Calculated properties

Calculations on ZnGa9Al2 in P4/mmm with DFT-r2SCAN yield an EFG V$_{zz}$ (Zn) of -3.09 ×10²¹ V/m², a (V$_{xx}$ − V$_{yy}$)/V$_{zz}$ at the Zn site of 0.00, a Zn quadrupolar coupling constant C$_Q$ (absolute value) of 9.10 MHz, a position of the highest-frequency peak in the zinc NQR spectrum of 2.73 MHz, an EFG V$_{zz}$ (Al) of -1.20 ×10²¹ V/m² and a (V$_{xx}$ − V$_{yy}$)/V$_{zz}$ at the Al site of 0.00.

With r²SCAN+U, we obtain for CrTaO4 in Cmmm a volume per atom of 11 A^3/atom.

Calculations on CeBa$_2$Li$_2$Se$_5$ in C2/m with r²SCAN+rVV10 yield a Ba quadrupolar coupling constant C$_Q$ (absolute value) of 40.7 MHz, a position of the highest-frequency peak in the barium NQR spectrum of 20.6 MHz, an EFG V$_{zz}$ (Ce) of -9.77 ×10²¹ V/m² and a (V$_{xx}$ − V$_{yy}$)/V$_{zz}$ at the Ce site of 0.87.

With DFT-r2SCAN, we obtain for CaPb(CO3)2 in R-3 a volume per atom of 13 A^3/atom.

With r²SCAN+rVV10, we obtain for LiHg2I in Cmcm a Drude plasma energy ħΩ_p of 3.24 eV, a root mean square (RMS) electron velocity on the Fermi surface of 10.5 ×10⁵ m/s, a ρ$_{0λ}$ product of 51.5 ×10⁻¹⁶ Ω m², a plasma frequency along the direction where it is lowest of 0.16 eV, a Drude plasma energy (maximum over directions) of 4.38 eV and a figure of merit ρλ along the optimal transport axis of 29.2 ×10⁻¹⁶ Ω m².

With r²SCAN+U, we obtain for CdNi4O8 in R-3m a m$_e$* of 1.40 m₀.

With r²SCAN+rVV10 shifted to the HSE06 gap, we obtain for C15H10BrClO3 in P-1 a photon energy hν at the 1 per micron onset of direct absorption of 4.30 eV, a calculated absorption onset relative to the band gap of 0.17 eV, a photon energy hν at the 10 per micron onset of direct absorption of 4.47 eV, a 589 nm absorption coefficient due to k-conserving transitions of 0.00 per μm and an ideal PCE at 0.5 μm absorber thickness (direct transitions only) of 0.0 %.

With r²SCAN+rVV10, we obtain for Cs$_3$P$_7$ in P4$_1$ a formation energy of -0.6 eV/atom.

Calculations on Rh$_3$Hf$_2$Y in P4/mmm with DFT-r2SCAN yield a modulus of rigidity (G) of 38.9 GPa, an E of 107 GPa, a Poisson ratio of 0.38, a theoretical density of 11.4 g/cm3, a modulus of hydrostatic compression of 149 GPa and a universal elastic anisotropy index of 0.36.

Calculations on Au$_5$Pt$_3$La$_4$ in Pm with DFT-r2SCAN yield a bulk modulus K of 97 GPa.

With r²SCAN shifted to the HSE06 gap, we obtain for Na3Sr2OsO6 in C2/m a photon energy hν at the 1 per micron onset of direct absorption of 3.10 eV, a calculated absorption onset relative to the band gap of 0.14 eV, a photon energy hν at the 10 per micron onset of direct absorption of 3.16 eV, a 589 nm absorption coefficient due to k-conserving transitions of 0.00 per μm and an ideal PCE at 0.5 μm absorber thickness (direct transitions only) of 2.0 %.

With DFT-r2SCAN, we obtain for Mn$_3$Hf$_2$Ge in P6$_3$/mmc an EFG V$_{zz}$ (Hf) of -13.0 ×10²¹ V/m², a (V$_{xx}$ − V$_{yy}$)/V$_{zz}$ at the Hf site of 0.16, a Hf quadrupolar coupling constant C$_Q$ (absolute value) of 1062 MHz, a position of the highest-frequency peak in the hafnium NQR spectrum of 227 MHz, an EFG V$_{zz}$ (Mn) of -3.29 ×10²¹ V/m² and a (V$_{xx}$ − V$_{yy}$)/V$_{zz}$ at the Mn site of 0.47.